DFT results

Si: silicon with 1 N and 2 Si added, structure ad9473 by PBEsol → E_rel (start = 0) -0.50 eV